First-principles data

Crystal; Method; Remark; 0 K thermochemical threshold energy [eV]
dissociative ionization of gaseous Os(OH)3 by electron impact to give Os(OH)2 + OH⁺ + 2 e⁻; B2GP-PLYP-D3(BJ)//ωB97X-D3(BJ); "not checked against measurements; includes a large, rough spin-orbit shift; a ground state's spin is unsure"; 16.43